Calculated properties

formula & symmetry & case & theory & result \\
\hline
AlIr2O6 & Cmmm & - & r2SCAN meta-GGA & density 9.25 g cm⁻³; energy relative to competing phases 36 meV atom⁻¹; atomisation energy per atom 5.41 eV/atom; density of states at the Fermi energy 0.23 per eV per atom \\
orthorhombic WNi₉Pt₂ & #71 & - & r2SCAN meta-GGA & density 12.88 g cm⁻³; energy relative to competing phases 43 meV atom⁻¹; atomisation energy per atom 5.15 eV/atom; density of states at the Fermi energy 1.03 per eV per atom \\
orthorhombic ordered In₀.₅Al₀.₅As & #33 & - & r2SCAN meta-GGA & density 4.76 g cm⁻³; energy relative to competing phases 7 meV atom⁻¹; atomisation energy per atom 3.43 eV/atom \\
In2SeS2 & Cm & - & r²SCAN+rVV10 & density 5.24 g cm⁻³; energy relative to competing phases 29 meV atom⁻¹; atomisation energy per atom 3.54 eV/atom \\
orthorhombic KLaPd₂ & #59 & - & r2SCAN meta-GGA & density 5.75 g cm⁻³; energy relative to competing phases 172 meV atom⁻¹; atomisation energy per atom 3.72 eV/atom; density of states at the Fermi energy 0.15 per eV per atom \\
trigonal Rh₂Ti₂V₂N₃ & #164 & - & r2SCAN meta-GGA & density 7.57 g cm⁻³; energy relative to competing phases 94 meV atom⁻¹; atomisation energy per atom 6.10 eV/atom; density of states at the Fermi energy 0.59 per eV per atom \\
NbOsBe2 & Fm-3m & - & r2SCAN meta-GGA & density 10.52 g cm⁻³; energy relative to competing phases 356 meV atom⁻¹; atomisation energy per atom 5.66 eV/atom; density of states at the Fermi energy 0.29 per eV per atom \\
cubic Li₆O(AsO₄)Cl & #216 & - & r2SCAN meta-GGA & density 2.63 g cm⁻³; energy relative to competing phases 21 meV atom⁻¹; atomisation energy per atom 4.18 eV/atom \\
rhombohedral YAuS₂ & #166 & - & r2SCAN meta-GGA & density 5.44 g cm⁻³; energy relative to competing phases 48 meV atom⁻¹; atomisation energy per atom 4.86 eV/atom \\
rhombohedral Ta₈Ir₈Cu₃Ga₃Sn₅ & #160 & - & r2SCAN meta-GGA & density 13.99 g cm⁻³; energy relative to competing phases 69 meV atom⁻¹; atomisation energy per atom 6.30 eV/atom \\
Ta3W5Mo4 & C2/m & - & DFT (PBEsol) & density 15.98 g cm⁻³; energy relative to competing phases 8 meV atom⁻¹; density of states at the Fermi energy 0.40 per eV per atom \\
trigonal HfTi₂Ga & #164 & - & r2SCAN meta-GGA & density 8.13 g cm⁻³; energy relative to competing phases 74 meV atom⁻¹; atomisation energy per atom 4.94 eV/atom; density of states at the Fermi energy 0.81 per eV per atom \\
cubic Ti₃Ru₄Si & #229 & - & r2SCAN meta-GGA & density 8.66 g cm⁻³; energy relative to competing phases 19 meV atom⁻¹; atomisation energy per atom 6.37 eV/atom; density of states at the Fermi energy 0.11 per eV per atom \\
SrAl3 & P63/mmc & - & r2SCAN meta-GGA & density 3.19 g cm⁻³; energy relative to competing phases 43 meV atom⁻¹; atomisation energy per atom 3.37 eV/atom; density of states at the Fermi energy 0.42 per eV per atom \\
monoclinic Ca₄Cu₃Ga & #6 & - & r2SCAN meta-GGA & density 3.18 g cm⁻³; energy relative to competing phases 37 meV atom⁻¹; atomisation energy per atom 3.04 eV/atom; density of states at the Fermi energy 0.64 per eV per atom \\
orthorhombic BaNi₅Ga₃ & #51 & - & r2SCAN meta-GGA & density 7.38 g cm⁻³; energy relative to competing phases 45 meV atom⁻¹; atomisation energy per atom 4.07 eV/atom; density of states at the Fermi energy 0.60 per eV per atom \\
monoclinic NiSbF₅ & #15 & - & r²SCAN+U & density 4.58 g cm⁻³; energy relative to competing phases 80 meV atom⁻¹ \\
tetragonal NaSr₅GeSe₅ & #111 & - & r2SCAN meta-GGA & density 4.25 g cm⁻³; energy relative to competing phases 36 meV atom⁻¹; atomisation energy per atom 4.19 eV/atom \\
K2CuVSe4 & Fddd & - & r²SCAN+rVV10 & density 3.95 g cm⁻³; energy relative to competing phases -17 meV atom⁻¹; atomisation energy per atom 3.75 eV/atom \\
rhombohedral ordered Zr₀.₈Ti₀.₂C & #166 & - & DFT (PBEsol) & density 6.45 g cm⁻³; energy relative to competing phases 37 meV atom⁻¹; density of states at the Fermi energy 0.15 per eV per atom \\
triclinic Rb₆SbTe₅O₁₁F₇ & #2 & - & r²SCAN+rVV10 & density 4.55 g cm⁻³; energy relative to competing phases 9 meV atom⁻¹; atomisation energy per atom 3.86 eV/atom \\
monoclinic PdSi₂₃O₄₈ & #5 & - & r2SCAN meta-GGA & density 2.75 g cm⁻³; energy relative to competing phases 57 meV atom⁻¹; atomisation energy per atom 6.30 eV/atom \\
V4B11 & Cmmm & no spin & r2SCAN meta-GGA & density 4.58 g cm⁻³; atomisation energy per atom 6.26 eV/atom; density of states at the Fermi energy 0.348 per eV per atom \\
tetragonal HfZrSiS₂ & #129 & - & r2SCAN meta-GGA & density 6.92 g cm⁻³; energy relative to competing phases 70 meV atom⁻¹; atomisation energy per atom 5.97 eV/atom; density of states at the Fermi energy 0.46 per eV per atom \\
tetragonal BiScO₄ & #109 & - & r²SCAN+rVV10 & density 6.85 g cm⁻³; energy relative to competing phases 40 meV atom⁻¹; atomisation energy per atom 5.21 eV/atom \\
SrAl2As2 & P21/c & - & r2SCAN meta-GGA & density 3.96 g cm⁻³; energy relative to competing phases 49 meV atom⁻¹ \\
RePt2 & Immm & - & r2SCAN meta-GGA & density 21.49 g cm⁻³; energy relative to competing phases 50 meV atom⁻¹; atomisation energy per atom 6.41 eV/atom; density of states at the Fermi energy 0.59 per eV per atom \\
orthorhombic Hf₂Cd₃In₂Sn & #47 & - & r2SCAN meta-GGA & density 10.21 g cm⁻³; energy relative to competing phases 78 meV atom⁻¹; atomisation energy per atom 3.13 eV/atom; density of states at the Fermi energy 0.36 per eV per atom \\
tetragonal Ni₄Pt₄Cu₆Sb₅ & #82 & - & r2SCAN meta-GGA & density 11.81 g cm⁻³; atomisation energy per atom 4.16 eV/atom; density of states at the Fermi energy 0.316 per eV per atom \\
monoclinic Ag₂CdSiO₄ & #7 & - & r²SCAN+rVV10 & density 6.32 g cm⁻³; energy relative to competing phases 52 meV atom⁻¹; atomisation energy per atom 4.49 eV/atom \\
monoclinic Y₂BeAlBO₇ & #4 & - & r2SCAN meta-GGA & density 4.44 g cm⁻³; energy relative to competing phases -1 meV atom⁻¹; atomisation energy per atom 6.90 eV/atom \\
FeNi3 & P4/mmm & - & r2SCAN meta-GGA & density 8.88 g cm⁻³; energy relative to competing phases 86 meV atom⁻¹; atomisation energy per atom 4.70 eV/atom; density of states at the Fermi energy 1.15 per eV per atom \\